First-principles data

Crystal, Case, Theory, Remark, Static permittivity perpendicular to c (at fixed strain), Static permittivity along c (at fixed strain), Optical permittivity perpendicular to c, Optical permittivity along c
calcium-doped wurtzite ZnS (41.7% of cation sites), "relaxed lattice parameters and positions (zero stress), one Zn28Ca20S48 SQS, no configurational averaging", DFT-r2SCAN, not checked against measurements, 9.23, 11.50, 4.62, 4.76